DFT results

trigonal TaTi2C2N [P-3m1, trigonal] was studied in PET-OMAD-S (machine-learned potential), where its elastic stiffness coefficient c44 equals 199.4 GPa, its ν (Hill average) equals 0.235, its polycrystalline longitudinal elastic wave velocity v_l equals 7.558 km s⁻¹, its isotropic aggregate V_S equals 4.446 km s⁻¹ and its Debye temperature (elastic) equals 679.7 K.
Within rev-vdW-DF2, TaWSe3Te [P3m1] (-1% uniaxial strain along [1-100]) is found to have an average lateral strain of 0.218 %.
Within PBE+D3(BJ), hexagonal CdSiN2 [P-6m2, hexagonal] is found to have a density of states N(E) averaged over approximately E_F ± 0.2 eV of 0.493 states/eV per atom and a mean magnitude of the group velocity on the Fermi surface of 3.809 10⁵ m/s.
Within PET-OMat-S (machine-learned potential), PdFe2Co [P-6m2] is found to have an atomic volume of 13 Å3/atom.
Within MACE-MPA-0+D3(BJ) (machine-learned potential), monoclinic SnSSe [P2/m, monoclinic] (+1% uniaxial strain along [001]) is found to have a lowest zone-centre optic mode frequency (negative when imaginary) of 63.91 cm^-1.
orthorhombic TiRu2IrO8 [Cmm2, orthorhombic] was studied in PET-OMat-S (machine-learned potential), where its bulk modulus equals 239 GPa.
orthorhombic GaIn3As3Sb [Pmm2, orthorhombic] was studied in MACE-MPA-0 (machine-learned potential), where its bulk modulus equals 50 GPa.
Within PBE, trigonal BaCa2Sb2 [P-3m1, trigonal] is found to have a hole eff. mass (directional harmonic avg.) of 0.445 m₀, a G_H of 17.32 GPa, an aggregate Young's modulus Y (VRH) of 43.43 GPa, an elastic stiffness coefficient c11 of 52.35 GPa and an elastic stiffness coefficient c12 of 22.76 GPa.